Computed values

| crystal | space group | system | theory | remark | result |
|---|---|---|---|---|---|
| 4H-silicon carbide | - | C<sub>i</sub>-C<sub>i</sub> complex, 4H polytype, charge +2, Cs symmetry, atom: the other of the defect's two C, with 2 C and 2 Si as neighbours | r²SCAN | - | highest local vibrational mode (LVM) frequency with only this atom allowed to move 1310 cm^-1; second-highest vibrational wavenumber from the single-atom partial Hessian (all other atoms frozen) 871 cm^-1; single-atom vibrational frequency in the softest direction with all other atoms frozen 384 cm^-1 |
| bixbyite indium oxide | - | N<sub>i</sub> defect, charge +2, C1 symmetry, atom: the defect's N, with 2 O and 1 In as neighbours | r²SCAN | - | highest local vibrational mode (LVM) frequency with only this atom allowed to move 947 cm^-1; second-highest vibrational wavenumber from the single-atom partial Hessian (all other atoms frozen) 777 cm^-1; single-atom vibrational frequency in the softest direction with all other atoms frozen 231 cm^-1 |
| monoclinic ZrO2 | P21/c | Al on Zr's site next to interstitial H, charge 0, C1 symmetry, atom: the defect's Al, with 6 O and 1 H as neighbours | r²SCAN | - | highest local vibrational mode (LVM) frequency with only this atom allowed to move 422 cm^-1; second-highest vibrational wavenumber from the single-atom partial Hessian (all other atoms frozen) 355 cm^-1; single-atom vibrational frequency in the softest direction with all other atoms frozen 348 cm^-1 |
| diamond cubic silicon | - | N<sub>Si</sub>-O<sub>i</sub> complex, charge -1, C1 symmetry, atom: the defect's O, with 2 Si as neighbours | r²SCAN | - | highest local vibrational mode (LVM) frequency with only this atom allowed to move 970 cm^-1; second-highest vibrational wavenumber from the single-atom partial Hessian (all other atoms frozen) 304 cm^-1; single-atom vibrational frequency in the softest direction with all other atoms frozen 190 cm^-1 |
| rutile tin dioxide | P4<sub>2</sub>/mnm | O<sub>i</sub> defect, charge 0, C2 symmetry, atom: the defect's O, with 1 O and 2 Sn as neighbours | r²SCAN | - | highest local vibrational mode (LVM) frequency with only this atom allowed to move 680 cm^-1; second-highest vibrational wavenumber from the single-atom partial Hessian (all other atoms frozen) 500 cm^-1; single-atom vibrational frequency in the softest direction with all other atoms frozen 291 cm^-1 |
| InGaZnO4 | P2/m | N on O's site next to a vacancy of In, Ga and Zn ordered in rows, charge +2, C1 symmetry, atom: the defect's N, with 2 O as neighbours | r²SCAN | - | highest local vibrational mode (LVM) frequency with only this atom allowed to move 999 cm^-1; second-highest vibrational wavenumber from the single-atom partial Hessian (all other atoms frozen) 949 cm^-1; single-atom vibrational frequency in the softest direction with all other atoms frozen 284 cm^-1 |
| monoclinic HfO2 | P21/c | In on Hf's site next to N on O's site, charge +4, at a 3-fold site of O, C1 symmetry, atom: the defect's N, with 2 O and 2 Hf as neighbours | r²SCAN | the structure may be metastable in r2SCAN | highest local vibrational mode (LVM) frequency with only this atom allowed to move 1054 cm^-1; second-highest vibrational wavenumber from the single-atom partial Hessian (all other atoms frozen) 963 cm^-1; single-atom vibrational frequency in the softest direction with all other atoms frozen 462 cm^-1 |
| zincblende Si<sub>0.5</sub>Ge<sub>0.5</sub> | - | F<sub>i</sub>-H<sub>i</sub> complex, an ordered alloy, charge 0, C3v symmetry, atom: the defect's H, with 1 Ge and 1 Si as neighbours | r²SCAN | - | highest local vibrational mode (LVM) frequency with only this atom allowed to move 1979 cm^-1; second-highest vibrational wavenumber from the single-atom partial Hessian (all other atoms frozen) 459 cm^-1; single-atom vibrational frequency in the softest direction with all other atoms frozen 449 cm^-1 |
| α-quartz silica | P3<sub>2</sub>21 | O<sub>i</sub>-O<sub>i</sub> complex, charge 0, C1 symmetry, atom: one of the defect's two O, with 1 O as neighbours | r²SCAN | - | highest local vibrational mode (LVM) frequency with only this atom allowed to move 1152 cm^-1; second-highest vibrational wavenumber from the single-atom partial Hessian (all other atoms frozen) 349 cm^-1; single-atom vibrational frequency in the softest direction with all other atoms frozen 127 cm^-1 |
| beta-gallium oxide | - | C<sub>O</sub>-N<sub>O</sub> complex, charge -1, at a 3-fold site of O, C1 but nearly Cs symmetry, atom: the defect's C, with 1 N and 3 Ga as neighbours | r²SCAN | - | highest local vibrational mode (LVM) frequency with only this atom allowed to move 787 cm^-1; second-highest vibrational wavenumber from the single-atom partial Hessian (all other atoms frozen) 753 cm^-1; single-atom vibrational frequency in the softest direction with all other atoms frozen 695 cm^-1 |
| β-silicon nitride | - | O<sub>i</sub> defect, charge 0, Cs symmetry, atom: the defect's O, with 1 N and 1 Si as neighbours | RPBE at r2SCAN's lattice | - | highest local vibrational mode (LVM) frequency with only this atom allowed to move 621 cm^-1 |
| zircon-type hafnium silicate | - | P<sub>Si</sub> defect, charge +1, D2d symmetry, atom: the defect's P, with 4 O as neighbours | r²SCAN | - | highest local vibrational mode (LVM) frequency with only this atom allowed to move 808 cm^-1; second-highest vibrational wavenumber from the single-atom partial Hessian (all other atoms frozen) 705 cm^-1; single-atom vibrational frequency in the softest direction with all other atoms frozen 705 cm^-1 |
| diamond (carbon) | - | Mg<sub>C</sub>-N<sub>C</sub> complex, charge +1, C3v symmetry, atom: the defect's N, with 3 C and 1 Mg as neighbours | r²SCAN | - | highest local vibrational mode (LVM) frequency with only this atom allowed to move 971 cm^-1; second-highest vibrational wavenumber from the single-atom partial Hessian (all other atoms frozen) 897 cm^-1; single-atom vibrational frequency in the softest direction with all other atoms frozen 892 cm^-1 |
| α-Al2O3 | R-3c | P on O's site, charge -1, C2 symmetry, atom: the defect's P, with 4 Al as neighbours | r²SCAN | - | highest local vibrational mode (LVM) frequency with only this atom allowed to move 646 cm^-1; second-highest vibrational wavenumber from the single-atom partial Hessian (all other atoms frozen) 550 cm^-1; single-atom vibrational frequency in the softest direction with all other atoms frozen 349 cm^-1 |
| wurtzite beryllium oxide | - | B<sub>Be</sub>-Li<sub>Be</sub> complex, charge 0, Cs symmetry, atom: the defect's B, with 4 O as neighbours | HSE06 at r2SCAN's lattice | - | highest local vibrational mode (LVM) frequency with only this atom allowed to move 920 cm^-1 |
| rutile (titanium dioxide) | - | H<sub>i</sub>-H<sub>i</sub> complex, charge +2, C1 symmetry, atom: one of the defect's two H, with 1 O as neighbours | r²SCAN | the perfect host has unstable modes in r2SCAN | highest local vibrational mode (LVM) frequency with only this atom allowed to move 3390 cm^-1; second-highest vibrational wavenumber from the single-atom partial Hessian (all other atoms frozen) 1047 cm^-1; single-atom vibrational frequency in the softest direction with all other atoms frozen 750 cm^-1 |
| cubic Y2O3 | Ia-3 | Si on Y's site, charge +1, C2 symmetry, atom: the defect's Si, with 4 O as neighbours | r²SCAN | - | highest local vibrational mode (LVM) frequency with only this atom allowed to move 601 cm^-1; second-highest vibrational wavenumber from the single-atom partial Hessian (all other atoms frozen) 566 cm^-1; single-atom vibrational frequency in the softest direction with all other atoms frozen 558 cm^-1 |